First-principles data

formula  space group  system  method  remark  result
InSnI3  C2/m  (110) surface, 8.6 Å film  DFT-HSE06  -  ionization potential 5.99 eV
MgPd2Ag6(100) slab  #12  d_slab = 11.5 Å  r²SCAN+rVV10  -  work function 4.19 eV
Ba2MoO4  #139  -  DFT-HSE06  doubtful: it includes the strain energy of another functional's geometry  formation energy -2.41 eV per atom
ordered Na0.25Li0.75TiIrSn  #215  -  DFT-HSE06  -  density 9.856 g/cm³; mean distance to the nearest neighbour 2.709 Å; lattice constant a 6.293 Å; mean distance from Li to its 8 nearest neighbours 2.716 Å; mean distance from Na to its 8 nearest neighbours 2.753 Å